crystal  symmetry  case  method  calculated band gap [eV]
MgCu2SnTe4  I-42m  -  PBE0  1.63
InAl2NP2  I-4m2  -  HSE06  1.06
MnCoP4  P2/m  at the lattice parameters of MnRuP4  HSE06  0.00
IrCd2  Fm-3m  -  N12-SX  0.00